Simulation summary

With DFT (r2SCAN), we obtain for K6MgCl8 (Fm-3m) a theoretical least direct gap of 5.67 eV. Calculations on Mn5Ti4O18 (C2/m) with r2SCAN+U yield a theoretical least direct gap of 1.73 eV. With r2SCANh, we obtain for Cu5V2O8 (P-1) a theoretical least direct gap of 0.79 eV, a density of 4.81 g/cm³ and an energy above competing phases of 38 meV/atom. With hybrid DFT (HSE06), we obtain for Y3SbO3 (Pnma) a theoretical least direct gap of 1.34 eV. Calculations on Tl2Hg4AlCl9 (P-1) with HSEsol yield a theoretical least direct gap of 4.15 eV, a theoretical band gap with spin-orbit coupling of 3.89 eV, a density of 5.00 g/cm³ and an energy above competing phases of 26 meV/atom. With hybrid DFT (HSE06), we obtain for LaTaO4 (C2/c) a theoretical least direct gap of 5.87 eV and a theoretical band gap with spin-orbit coupling of 5.69 eV. Calculations on HgZn2Sb3 (Pbca) with hybrid DFT (HSE06) yield a theoretical least direct gap of 0.62 eV. With hybrid DFT (HSE06), we obtain for Ba2BiSbO6 (R-3) a theoretical least direct gap of 3.98 eV. Calculations on gallium vanadate (GaVO4) (P2/c) with hybrid DFT (HSE06) yield a theoretical least direct gap of 5.06 eV. Calculations on Sr3UO6 (P21/c) with hybrid DFT (HSE06) yield a theoretical least direct gap of 4.17 eV. Calculations on CuAlSeS (I2_12_12_1) with hybrid DFT (HSE06) yield a theoretical least direct gap of 2.63 eV. Calculations on Be3GeP2Te2 (P-4m2) with hybrid DFT (HSE06) yield a theoretical least direct gap of 1.47 eV and a theoretical band gap with spin-orbit coupling of 1.23 eV.